crystal & system & functional & remark & bond dissociation enthalpy at 298 K [kJ/mol] & Gibbs energy of reaction at 298 K and 1 bar [kJ/mol] & Gibbs energy of reaction at 500 K and 1 bar [kJ/mol] & Gibbs energy of reaction at 700 K and 1 bar [kJ/mol] \\
\hline
gas-phase reaction Rh(iPr-amd)(CO)2 → Rh(iPr-amd)(CO) + CO & iPr-amd: N,N'-diisopropylacetamidinato & ωB97M-V//PBE0-D3(BJ) & not checked against measurements & 200.5 & 154 & 121 & 88 \\